[r2SCAN+rVV10] Ag2ZrCl6 (R-3), (0001)-plane biaxial strain: -1%: E_strain = 0.623 meV/atom, mean in-plane stress σ∥ (positive = tensile) = -0.410 GPa
[PET-OMAD-S (machine-learned potential)] Ti2RuZn (P4/mmm), -1% uniaxial strain along [001]: E_strain = 0.584 meV/atom, stress along the uniaxial loading direction (positive for tension) = -1.274 GPa
[Tersoff (force field)] GaAs, (110) in-plane biaxial strain of +2%, no out-of-plane cell relaxation: E_strain = 9.334 meV/atom, mean in-plane stress σ∥ (positive = tensile) = 3.174 GPa
[r²SCAN] Al2GeS (I-42d), (110)-plane biaxial strain: -1%: E_strain = 2.070 meV/atom, mean in-plane stress σ∥ (positive = tensile) = -1.528 GPa
[PBEsol] InAlP2 (P3m1), +1.5% biaxial strain in the (0001) plane: E_strain = 4.966 meV/atom, mean in-plane stress σ∥ (positive = tensile) = 2.301 GPa
[PBEsol] CaCd2Zn2Te5 (R3m), uniaxial strain ∥ [0001]: +1.5%, transverse dimensions constant: E_strain = 1.710 meV/atom, stress along the uniaxial loading direction (positive for tension) = 1.097 GPa
[AM05] Ag2O3 (Fdd2), uniaxial strain ε = -1.5% along [001]: E_strain = 0.417 meV/atom, stress along the uniaxial loading direction (positive for tension) = -0.498 GPa
[LDA] Ga2S2Se (Cc), (001) in-plane biaxial strain of -3%, no out-of-plane cell relaxation: E_strain = 13.44 meV/atom, mean in-plane stress σ∥ (positive = tensile) = -3.524 GPa
[GFN1-xTB (tight binding)] Si3GeSn2 (I-4m2), (001)-plane biaxial strain: +2%: E_strain = 5.152 meV/atom, mean in-plane stress σ∥ (positive = tensile) = 1.565 GPa
[PBEsol] cubic BAs, uniaxial strain ε = +1.5% along [001]: E_strain = 2.329 meV/atom, stress along the uniaxial loading direction (positive for tension) = 3.711 GPa
[PBEsol] rock-salt BaO (Fm-3m), uniaxial strain ε = +0.8% along [001]: E_strain = 0.435 meV/atom, stress along the uniaxial loading direction (positive for tension) = 0.831 GPa
[MACE-MPA-0 (machine-learned potential)] NiAg5 (Cmmm), (001)-plane biaxial strain: +1.5%: E_strain = 1.576 meV/atom, mean in-plane stress σ∥ (positive = tensile) = 0.932 GPa
[MACE-MPA-0 (machine-learned potential)] Ga3B4P7 (I-4m2), -1% biaxial strain in the (100) plane: E_strain = 2.022 meV/atom, mean in-plane stress σ∥ (positive = tensile) = -2.191 GPa
[rigid-ion Morse (force field)] NiSiO3 (R-3), uniaxial strain ε = -1.5% along [0001]: E_strain = 2.278 meV/atom, stress along the uniaxial loading direction (positive for tension) = -5.343 GPa
[MACE-MPA-0+D3(BJ) (machine-learned potential)] MgSnO3 (P2_1/m), (001)-plane biaxial strain: -1.5%: E_strain = 2.869 meV/atom, mean in-plane stress σ∥ (positive = tensile) = -2.260 GPa
[r²SCAN] ScGa2Al2N5 (R3m), (0001)-plane biaxial strain: -0.5%: E_strain = 0.770 meV/atom, mean in-plane stress σ∥ (positive = tensile) = -2.150 GPa
[PBEsol] SnSi3 (Cmcm), -0.75% biaxial strain in the (100) plane (remark: doubtful): E_strain = 0.983 meV/atom
[MACE-MPA-0 (machine-learned potential)] β-NaFeO2-type MgSiN2, uniaxial strain ε = -2.4% along [100]: E_strain = 4.504 meV/atom, stress along the uniaxial loading direction (positive for tension) = -5.436 GPa
[r2SCAN+rVV10] Ag2WS4 (I-42m), +1% uniaxial strain along [100]: E_strain = 0.499 meV/atom, stress along the uniaxial loading direction (positive for tension) = 0.670 GPa
[PBEsol] Li4AgCl5 (R3m), uniaxial strain ε = -2% along [1-100]: E_strain = 0.446 meV/atom, stress along the uniaxial loading direction (positive for tension) = -0.324 GPa
[PET-OMAD-S (machine-learned potential)] Ga2Se3 (I4_1md), (001) in-plane biaxial strain of +2.4%, no out-of-plane cell relaxation: E_strain = 6.889 meV/atom, mean in-plane stress σ∥ (positive = tensile) = 1.581 GPa
[PET-OMat-S (machine-learned potential)] Zn5S3Te2 (C2), +3% uniaxial strain along [010]: E_strain = 3.266 meV/atom, stress along the uniaxial loading direction (positive for tension) = 1.513 GPa
[MACE-MPA-0 (machine-learned potential)] BeHg2ZnTe4 (R3m), (10-10) in-plane biaxial strain of +2.4%, no out-of-plane cell relaxation: E_strain = 10.45 meV/atom, mean in-plane stress σ∥ (positive = tensile) = 2.088 GPa
[PBEsol] Sr4ZrPb3O12 (P-1), (010)-plane biaxial strain: -0.8%: E_strain = 1.261 meV/atom, mean in-plane stress σ∥ (positive = tensile) = -1.773 GPa
[r2SCAN+D3(BJ)-ATM] AgGaGeSe4 (I-4), +2.4% uniaxial strain along [100]: E_strain = 1.488 meV/atom, stress along the uniaxial loading direction (positive for tension) = 0.802 GPa
[PBEsol] In2Al5As4Bi3 (R3m), uniaxial strain ε = +1.6% along [1-100]: E_strain = 1.582 meV/atom, stress along the uniaxial loading direction (positive for tension) = 1.123 GPa
[PBEsol] Cr2Co (Fd-3m), (111)-plane biaxial strain: -1%: E_strain = 2.919 meV/atom, mean in-plane stress σ∥ (positive = tensile) = -4.178 GPa
[r²SCAN] SnSe2O6 (P2_1/c), (100)-plane biaxial strain: +2.4%: E_strain = 2.645 meV/atom, mean in-plane stress σ∥ (positive = tensile) = 1.100 GPa
[GFN1-xTB (tight binding)] In6As5N (P31m), (10-10)-plane biaxial strain: -0.5%: E_strain = 0.290 meV/atom, mean in-plane stress σ∥ (positive = tensile) = -0.372 GPa
[PET-OMat-S (machine-learned potential)] Cd3Zn2Se2Te3 (R3m), (0001)-plane biaxial strain: -1.5%: E_strain = 3.558 meV/atom, mean in-plane stress σ∥ (positive = tensile) = -1.242 GPa
[MACE-MPA-0 (machine-learned potential)] Fe3Ge (Fm-3m), +2% biaxial strain in the (110) plane: E_strain = 9.410 meV/atom, mean in-plane stress σ∥ (positive = tensile) = 6.003 GPa
[PET-OMat-S (machine-learned potential)] HP3-SiS2, uniaxial strain ε = +0.75% along [110]: E_strain = 0.117 meV/atom, stress along the uniaxial loading direction (positive for tension) = 0.198 GPa